rhombohedral ordered CdTe₀.₇₅Se₀.₂₅ [R3m, no. 160], Seᵢ, growth conditions giving the lowest defect formation energy / r2SCAN+rVV10 with HSE06 band edges (remark: further charges may be stable) / defect formation energy ΔH_D,q (q = 0, E_F = E_V) 1.41 eV / defect formation energy ΔH_D,q (q = -1, E_F = E_V) 3.24 eV / defect formation energy ΔH_D,q (q = -2, E_F = E_V) 4.43 eV
rhombohedral Sc₃InS₆ (scandium indium sulfide) [R3, no. 146], Vac_In, growth conditions giving the lowest defect formation energy / r2SCAN with HSE06 band edges (remark: further charges may be stable) / defect formation energy ΔH_D,q (q = +3, E_F = E_V) 0.97 eV / defect formation energy ΔH_D,q (q = +1, E_F = E_V) 1.74 eV / defect formation energy ΔH_D,q (q = 0, E_F = E_V) 3.36 eV / defect formation energy ΔH_D,q (q = -1, E_F = E_V) 3.61 eV / defect formation energy ΔH_D,q (q = -3, E_F = E_V) 5.41 eV
orthorhombic ordered Cd₀.₅Zn₀.₅S [Pmc2₁, no. 26], Cdᵢ, growth conditions giving the lowest defect formation energy / r2SCAN with HSE06 band edges (remark: further charges may be stable) / defect formation energy ΔH_D,q (q = +2, E_F = E_V) -1.04 eV / defect formation energy ΔH_D,q (q = +1, E_F = E_V) 0.87 eV / defect formation energy ΔH_D,q (q = 0, E_F = E_V) 2.93 eV
orthorhombic calcium diselenite [Pbca, no. 61], Liᵢ, growth conditions giving the lowest defect formation energy / r2SCAN with HSE06 band edges (remark: further charges may be stable) / defect formation energy ΔH_D,q (q = +1, E_F = E_V) -0.95 eV
orthorhombic ordered Mg₀.₇₅Hg₀.₂₅Se [Pmn2₁, no. 31], Seᵢ, growth conditions giving the lowest defect formation energy / r2SCAN+rVV10 with HSE06 band edges (remark: further charges may be stable) / defect formation energy ΔH_D,q (q = +4, E_F = E_V) 0.42 eV / defect formation energy ΔH_D,q (q = +3, E_F = E_V) 0.24 eV / defect formation energy ΔH_D,q (q = +2, E_F = E_V) 0.20 eV / defect formation energy ΔH_D,q (q = +1, E_F = E_V) 0.71 eV / defect formation energy ΔH_D,q (q = 0, E_F = E_V) 1.19 eV / defect formation energy ΔH_D,q (q = -2, E_F = E_V) 6.25 eV
rock-salt lithium hydride, Cu_Li, growth conditions giving the lowest defect formation energy / r2SCAN with HSE06 band edges / defect formation energy ΔH_D,q (q = +4, E_F = E_V) -0.74 eV / defect formation energy ΔH_D,q (q = +3, E_F = E_V) -1.10 eV / defect formation energy ΔH_D,q (q = +2, E_F = E_V) -1.06 eV / defect formation energy ΔH_D,q (q = +1, E_F = E_V) -0.22 eV / defect formation energy ΔH_D,q (q = 0, E_F = E_V) 1.35 eV
rhombohedral Na₃SmBr₆ (sodium samarium bromide) [R3̄, no. 148], Sm_Na, 6c site (0, 0, 0.31), most favorable growth conditions for this defect / r2SCAN+rVV10 with HSE06 band edges / defect formation energy ΔH_D,q (q = +2, E_F = E_V) -6.76 eV / defect formation energy ΔH_D,q (q = +1, E_F = E_V) -3.38 eV / defect formation energy ΔH_D,q (q = 0, E_F = E_V) 1.26 eV / defect formation energy ΔH_D,q (q = -1, E_F = E_V) 6.67 eV / defect formation energy ΔH_D,q (q = -2, E_F = E_V) 12.32 eV
orthorhombic Ba₂AsSe₃Br [Pnma, no. 62], Vac_Br, growth conditions giving the lowest defect formation energy / r2SCAN+rVV10 with HSE06 band edges (remark: further charges may be stable) / defect formation energy ΔH_D,q (q = +1, E_F = E_V) 0.21 eV / defect formation energy ΔH_D,q (q = -1, E_F = E_V) 3.99 eV
monoclinic Ag₂Ga₂TeS₃ [C2, no. 5], Vac_S, 4c site (0.25, 0.71, 0.7), most favorable growth conditions for this defect / r2SCAN with HSE06 band edges (remark: further charges may be stable) / defect formation energy ΔH_D,q (q = +2, E_F = E_V) 0.14 eV / defect formation energy ΔH_D,q (q = 0, E_F = E_V) 1.45 eV / defect formation energy ΔH_D,q (q = -1, E_F = E_V) 2.94 eV / defect formation energy ΔH_D,q (q = -2, E_F = E_V) 4.84 eV
tetragonal BaSr₄Au₂O₈ (barium strontium gold oxide) [I4/mmm, no. 139], K_Ba, growth conditions giving the lowest defect formation energy / r2SCAN with HSE06 band edges (remark: further charges may be stable) / defect formation energy ΔH_D,q (q = 0, E_F = E_V) 1.05 eV / defect formation energy ΔH_D,q (q = -1, E_F = E_V) 1.63 eV
tetragonal ordered Mg₀.₂Cd₀.₈Te [I4̄m2, no. 119], N_Te, 4f site at (0, 0.5, 0.05), at the chemical potential limit giving the lowest defect formation energy / r2SCAN+rVV10 with HSE06 band edges / defect formation energy ΔH_D,q (q = +1, E_F = E_V) 3.36 eV / defect formation energy ΔH_D,q (q = 0, E_F = E_V) 2.99 eV / defect formation energy ΔH_D,q (q = -1, E_F = E_V) 3.06 eV
tetragonal Al₂GeSe [I4̄2d, no. 122], Ho_Al, growth conditions giving the lowest defect formation energy / r2SCAN with HSE06 band edges / defect formation energy ΔH_D,q (q = +2, E_F = E_V) 1.44 eV / defect formation energy ΔH_D,q (q = +1, E_F = E_V) 1.79 eV / defect formation energy ΔH_D,q (q = 0, E_F = E_V) 2.16 eV / defect formation energy ΔH_D,q (q = -1, E_F = E_V) 4.29 eV / defect formation energy ΔH_D,q (q = -2, E_F = E_V) 6.65 eV